{"formula": "Fe(CO)3(PF3)(g) dissociating to Fe(CO)2(PF3)(g) and CO(g)", "xc": "ωB97M-V//ωB97X-D3(BJ)", "remark": "not checked against measurements; the double hybrid and the other functionals disagree; a ground state's spin is unsure", "bond dissociation energy at 0 K [eV]": 1.37}
{"formula": "the gas-phase dissociation SbCl2(OtBu) → SbCl2 + OtBu", "xc": "B2GP-PLYP-D3(BJ)//ωB97X-D3(BJ)", "remark": "not checked against measurements", "bond dissociation energy at 0 K [eV]": 3.21}
{"formula": "the gas-phase dissociation AlCl2(iPr-amd) → AlCl2 + iPr-amd", "case": "iPr-amd: N,N'-diisopropylacetamidinato", "xc": "r2SCAN-D4//ωB97X-D3(BJ)", "remark": "not checked against measurements", "bond dissociation energy at 0 K [eV]": 5.18}
{"formula": "gas-phase dissociation GeMe3(iPr) → GeMe2(iPr) + CH3", "xc": "CCSD(T)//ωB97X-D3(BJ)", "remark": "not checked against measurements", "bond dissociation energy at 0 K [eV]": 3.47}
{"formula": "gas-phase dissociation AsMe2(OiPr) → AsMe(OiPr) + CH3", "xc": "PBE0-D3(BJ)//ωB97X-D3(BJ)", "remark": "not checked against measurements", "bond dissociation energy at 0 K [eV]": 2.61}
{"formula": "gas-phase dissociation VPhCl3 → VCl3 + Ph", "xc": "PBE0-D3(BJ)//ωB97X-D3(BJ)", "remark": "not checked against measurements", "bond dissociation energy at 0 K [eV]": 2.16}
{"formula": "splitting of a free HfF4(PH3) molecule into neutral HfF3(PH3) and F fragments", "xc": "CCSD(T)//ωB97X-D3(BJ)", "remark": "not checked against measurements", "bond dissociation energy at 0 K [eV]": 7.04}
{"formula": "Cr(CO)5(N2)(g) dissociating to Cr(CO)5(g) and N2(g)", "xc": "B2GP-PLYP-D3(BJ)//ωB97X-D3(BJ)", "remark": "not checked against measurements", "bond dissociation energy at 0 K [eV]": 1.10}
{"formula": "gas-phase dissociation SbMe2Ph → SbMe2 + Ph", "xc": "r2SCAN-D4//ωB97X-D3(BJ)", "remark": "not checked against measurements", "bond dissociation energy at 0 K [eV]": 2.70}
{"formula": "the gas-phase dissociation SeH(NiPr2) → Se(NiPr2) + H", "xc": "r2SCAN-D4//ωB97X-D3(BJ)", "remark": "not checked against measurements", "bond dissociation energy at 0 K [eV]": 2.47}
{"formula": "gas-phase dissociation SbMe2(tBu) → SbMe(tBu) + CH3", "xc": "CCSD(T)//ωB97X-D3(BJ)", "remark": "not checked against measurements", "bond dissociation energy at 0 K [eV]": 2.51}
{"formula": "gas-phase dissociation TiCl3(dmp) → TiCl3 + dmp", "case": "dmp: 3-dimethylaminopropyl", "xc": "r2SCAN-D4//ωB97X-D3(BJ)", "remark": "not checked against measurements", "bond dissociation energy at 0 K [eV]": 2.77}
{"formula": "gas-phase dissociation BH(iPr)2 → B(iPr)2 + H", "xc": "PBE0-D3(BJ)//ωB97X-D3(BJ)", "remark": "not checked against measurements", "bond dissociation energy at 0 K [eV]": 4.23}
{"formula": "the gas-phase dissociation GaBr3(NCMe) → GaBr2(NCMe) + Br", "case": "NCMe: acetonitrile", "xc": "CCSD(T)//ωB97X-D3(BJ)", "remark": "not checked against measurements", "bond dissociation energy at 0 K [eV]": 3.80}
{"formula": "gas-phase dissociation GaMe2(iPr-amd) → GaMe2 + iPr-amd", "case": "iPr-amd: N,N'-diisopropylacetamidinato", "xc": "r2SCAN-D4//ωB97X-D3(BJ)", "remark": "not checked against measurements", "bond dissociation energy at 0 K [eV]": 4.08}
{"formula": "the gas-phase dissociation MoO2H(iPr-amd) → MoO2H + iPr-amd", "case": "iPr-amd: N,N'-diisopropylacetamidinato", "xc": "ωB97M-V//ωB97X-D3(BJ)", "remark": "not checked against measurements", "bond dissociation energy at 0 K [eV]": 4.60}
{"formula": "the gas-phase dissociation MnCp(C2Me2)(CO) → MnCp(CO) + MeC≡CMe", "case": "C2Me2: 2-butyne", "xc": "r2SCAN-D4//ωB97X-D3(BJ)", "remark": "not checked against measurements; a ground state's spin is unsure", "bond dissociation energy at 0 K [eV]": 1.51}
{"formula": "gas-phase dissociation Ta(NtBu)F → TaF + NtBu", "xc": "CCSD(T)//ωB97X-D3(BJ)", "remark": "not checked against measurements; spin-contaminated", "bond dissociation energy at 0 K [eV]": 6.01}
{"formula": "gas-phase dissociation LaCp2Br → LaCpBr + Cp", "xc": "r2SCAN-D4//ωB97X-D3(BJ)", "remark": "not checked against measurements", "bond dissociation energy at 0 K [eV]": 4.14}
{"formula": "gas-phase dissociation Ni(allyl)(hfac) → Ni(allyl) + hfac", "case": "hfac: hexafluoroacetylacetonato", "xc": "r2SCAN-D4//ωB97X-D3(BJ)", "remark": "not checked against measurements", "bond dissociation energy at 0 K [eV]": 5.31}
{"formula": "gas-phase dissociation Zr(OMe)3(OSiMe3) → Zr(OMe)2(OSiMe3) + OCH3", "xc": "r2SCAN-D4//ωB97X-D3(BJ)", "remark": "not checked against measurements", "bond dissociation energy at 0 K [eV]": 4.65}
{"formula": "gas-phase dissociation ZrCl2(OiPr) → ZrCl2 + OiPr", "xc": "CCSD(T)//ωB97X-D3(BJ)", "remark": "not checked against measurements", "bond dissociation energy at 0 K [eV]": 5.53}
{"formula": "gas-phase dissociation AsMe2Ph → AsMe2 + Ph", "xc": "CCSD(T)//ωB97X-D3(BJ)", "remark": "not checked against measurements", "bond dissociation energy at 0 K [eV]": 3.27}
{"formula": "gas-phase dissociation Mg(OiPr)2 → Mg(OiPr) + OiPr", "xc": "ωB97M-V//ωB97X-D3(BJ)", "remark": "not checked against measurements", "bond dissociation energy at 0 K [eV]": 4.13}